First-principles data

Formula  Symmetry  Case  Functional  Remark  Result
bare Mo(110) slab  -  surface Mo atom (bonded to 10 Mo, and to O of the adsorbate; 0.1 Å above the adsorbate-free surface's top heavy atom; one of 3 alike) beside intact adsorbed Si(OEt)4, θ = 0.89 nm⁻²  r2SCAN on r2SCAN+rVV10 geometries  partly dissociated, with a bond stretched by over 18%  atoms-in-molecules (AIM) charge on Mo in the ground state 0.21 e; Bader charge on Mo in the core-hole state, including the charge of the hole -0.22 e; range (max − min) of Mo 3d5/2 shifts over like atoms in the initial-state approximation 0.14 eV
bare α-quartz SiO2(0001), closed by siloxane bridges  -  reaction HfCl4 → HfCl3* + Cl* (dissociative adsorption), 1.44 nm² cell  transition-state theory on HSE06-D3(BJ)//r2SCAN+rVV10  r2SCAN+rVV10 missed its lab check on barriers; a lower path may exist; may be largely strain; the saddle may be that of another motion  base-10 logarithm of the per-site rate (s⁻¹, per free site) of barrier crossing from the gas at 1 Torr and 100 °C -46.6; base-10 logarithm of the per-site rate (s⁻¹, per free site) of barrier crossing from the gas at 1 Torr and 200 °C -36.6; base-10 logarithm of the per-site rate (s⁻¹, per free site) of barrier crossing from the gas at 1 Torr and 300 °C -30.1; base-10 logarithm of the per-site rate (s⁻¹, per free site) of barrier crossing from the gas at 1 Torr and 400 °C -25.5; log₁₀ of the first-order rate constant for reaction from the adsorbed state, in s⁻¹, at 100 °C -41.8; log₁₀ of the first-order rate constant for reaction from the adsorbed state, in s⁻¹, at 200 °C -30.5
W(110) (clean surface)  -  reaction [C2H5O]* + HfCp2Me2 → Me* + [C2H5O]Hf(C5H5)2Me (HfCp2Me2 = bis(cyclopentadienyl)dimethylhafnium) at a full inhibitor layer of ethanol (bound by EtOH → C2H5O* + ½ H2; 6.7 per nm²), 1.48 nm² of surface per supercell  r2SCAN+rVV10  not checked against measurements; a higher saddle may lie on the way; an inhibitor lifts off the surface, over an unknown barrier; includes a rearrangement of the surface; the top may be a constrained point on the way into the layer  apparent activation energy relative to the separated reactants 2.18 eV
O DB with two Hf back bonds near the amorphous HfO<sub>2</sub>/monolayer WS<sub>2</sub> interface  -  at a depth of 1.2 Å in amorphous HfO<sub>2</sub> from interface 1  HSE06+D3(BJ)  one site in one model; this method missed its lab check  a<sub>iso</sub> (17O, atom with the most spin, q = 0) -42.8 MHz
amorphous In-Zn oxide (In:Zn = 1:5)  -  Zn atom (neighbours O at 1.90, 2.04 and 2.20 Å; nearest metal Zn at 2.71 Å; 1.8 Å from the defect) with the most spin in its sphere at an O vacancy (charge +1; the missing O was bonded to 4 Zn; nearest metals Zn at 1.8 Å, Zn at 2.1 Å, Zn at 2.3 Å, Zn at 2.6 Å and Zn at 3.6 Å)  HSE06 on r2SCAN geometries  a learned potential made the glass; it may ionize in a larger cell; this form is never the stable one in HSE06  integrated s spin density within the atom's PAW sphere 0.064 electrons; l = 1 projected spin population in the atom's PAW augmentation sphere 0.047 electrons; net spin of d character in the atom's projector augmented-wave sphere 0.000 electrons
the reaction CH3I* → CH3* + I* on Si-terminated NiSi2(111)  -  -  RPBE//rev-vdW-DF2  the reactant is unbound in this method, so this means little  activation barrier relative to the adsorbed reactant 0.76 eV
the aqueous reaction HCl + GeCl3(OGeH3) → GeCl4 + GeH3(OH)  -  undissociated molecules at 1 mol/L in pure water, no explicit solvent  ωB97M-V/SMD//B3LYP-D4  checked against only a few measurements  Gibbs free energy change for the reaction at 25 °C -12.1 kJ mol⁻¹; Δ<sub>r</sub>E (electronic) -12.4 kJ mol⁻¹
4H-SiC  No. 186  complex of F incorporated on the C sublattice and B incorporated on the C sublattice (FC–BC), 4H polytype, charge +1, spin 1/2, on the quasi-cubic site of C and the quasi-cubic site of C, about C1 symmetry, nucleus: C with 4 Si at 1.84 to 1.89 Å, 1.84 Å from the atom with the most spin  r2SCAN on HSE06 geometries  this charge is never the stable one  site spin magnetisation (Voronoi-cell integration) 0.032 electrons
amorphous In-Ga-Zn oxide (In:Ga:Zn = 3:1:1)  -  O atom (bonded to 3 In and 1 Ga; 3.34 Å from the defect) at interstitial H (charge +1; as a hydroxyl; nearest metals In at 2.4 Å, In at 2.8 Å, Zn at 2.8 Å, In at 2.8 Å and In at 2.9 Å)  r²SCAN  such values missed their lab check; a learned potential made the glass  ¹⁷O quadrupole coupling C_Q (eQV_zz/h) -2.14 MHz; EFG asymmetry parameter η 0.83
gas-phase protolysis SiH3N(CH3)2 + HCOOH → SiH2(N(CH3)2)(OCHO) + H2  -  -  ωB97X-D3(BJ)  -  entropy change from separated reactants to the transition state on the singlet potential energy surface at 298 K and 1 bar -178.9 J/(mol K); ZPE contribution to ΔH‡ relative to the separated reactants on the singlet surface -3.4 kJ mol⁻¹
non-crystalline InGaZnO<sub>4</sub> formed by cooling at 3 kelvin per picosecond  -  O atom (bonded to 2 Ga and 2 Zn; to 1 In, 1 Ga and 1 Zn without the defect; 3.91 Å from the defect) at interstitial H (charge -1; as a hydroxyl; nearest metals Ga at 2.4 Å, Ga at 2.4 Å, In at 2.6 Å, In at 2.7 Å and In at 2.9 Å)  r²SCAN  not checked against measurements; a learned potential made the glass; metals trap two of the electrons, and in HSE06 such forms are almost never as stable as charge +1; without the cell's charged background, about 0.2 eV higher per unit of positive charge; with the core hole its sign may differ  initial-state O 1s binding energy relative to the average for oxygen in the defect-free film -0.64 eV; O 1s binding energy shift in the initial-state approximation, relative to the same atom without the defect -0.58 eV
K<sub>2</sub>Cs  No. 194  r2SCAN-optimized geometry  LAK + Boltzmann transport with a constant mean free path  the same calculation in r2SCAN missed its lab check  effective carrier density derived from the magnitude of the averaged Hall coefficient at 295 K 1.34 ×10²² cm⁻³; ratio of Hall mobility to mean free path (in nm) at 295 K 1.24 cm2/V·s
gaseous AlF2(thf)  -  name: difluoro(tetrahydrofuran)aluminium  ωB97M-V//ωB97X-D3(BJ)  not checked against measurements  electron affinity (adiabatic, anion in loosely held pieces) 1.37 eV
gas-phase dissociative ionization e⁻ + Mo(NtBu)F → Mo(NtBu)⁺ + F + 2 e⁻  -  -  PBE0-D3(BJ)//ωB97X-D3(BJ)  not checked against measurements  0 K thermochemical limit for the reaction 12.03 eV
Ru(0001) (clean surface)  -  reaction [C6H17N2Si]* + TiCl4 → Cl* + [C6H17N2Si]TiCl3* at a full inhibitor layer of bis(dimethylamino)dimethylsilane (bound by SiMe2(NMe2)2 → SiC6H17N2* + ½ H2; 1.9 per nm²), surface cell area 1.57 nm², p = 10 Pa  transition-state theory on r2SCAN+rVV10  not checked against measurements; from a constrained structure, not a true saddle; the adsorbed precursor is ionized, so this holds only at about one per cell; with estimated vibrations  log10 of the prefactor of the reaction from the adsorbed state in s⁻¹ at 250 °C 12.7; log10 k<sub>fwd</sub> (k<sub>fwd</sub> in s⁻¹, adsorbed reactant) at 250 °C 9.0
wurtzite GaN with Zn on 16.7% of the cation sites and Si on 16.7% of the cation sites  -  (0001) film at -2% biaxial strain, one quasi-random Ga32Zn8Si8N48 cell, single domain  r2SCAN+rVV10  not checked against measurements  piezoelectric coefficient e<sub>33</sub> 0.52 C/m2; piezoelectric coefficient e<sub>31</sub> -0.63 C/m2; piezoelectric coefficient e<sub>15</sub> -0.41 C/m2; e<sub>31</sub>,eff of a substrate-clamped thin film -0.76 C/m2